First-principles data

Crystal	System	Functional	Remark	Result
a-HfO$_2$ slab with 6.7 surface OH per nm²	trimethylindium adsorbed on a full inhibitor layer of (dimethylamino)trimethylsilane (bound by SiMe3(NMe2) + H* → SiC3H9* + C2H7N; 2.5 per nm²), lateral cell area 1.19 nm², under 10 Pa of gas	transition-state theory on r2SCAN+rVV10	not checked against measurements; one patch of a glass that a learned potential made; with estimated vibrations	log10 of the equilibrium fractional coverage by the intact molecule at 250 °C, ignoring reactions -9.6
pristine (100) surface of TiN	reaction W(CO)6 → W(CO)5* + CO* at a full inhibitor layer of aniline (bound by aniline → C6H6N* + ½ H2; 4.5 per nm²), A = 1.78 nm² per cell	optB88-vdW//r2SCAN+rVV10	not checked against measurements; an unconfirmed saddle	transition-state energy referenced to the reactants at infinite separation 1.87 eV; inhibitor-induced shift in transition-state energy (inhibited minus uninhibited surface, each at its best site) 2.72 eV
a-SiO$_2$ slab with 4.1 surface OH per nm²	reaction C4H7O2* + H2O → nPrCOOH + OH* at a full inhibitor layer of butanoic acid (bound by nPrCOOH + OH* → C4H7O2* + H2O; 3.4 per nm²), lateral cell area 1.45 nm², under 10 Pa of gas	transition-state theory on HSE06-D3(BJ)//r2SCAN+rVV10	r2SCAN+rVV10 missed its lab check on layers' densities and losses; one patch of a glass that a learned potential made; the slab has a lower form	E$_a$ for desorption of the gaseous product (Arrhenius, 250 °C) 1.03 eV; log10 k in s⁻¹ for the product desorption step at 250 °C 9.1
clean (111) surface of copper	reaction C4H9S* → C4H8S + H* at a full inhibitor layer of diethyl sulfide (bound by Et2S → C4H9S* + ½ H2; 2.7 per nm²), A = 1.48 nm² per cell	RPBE//r2SCAN+rVV10	r2SCAN+rVV10 missed its lab check on layers' densities and losses	reaction barrier 1.19 eV; reaction energy with products adsorbed 0.29 eV; reaction energy with products at infinite separation -0.38 eV; energy cost of desorbing the volatile by-product -0.67 eV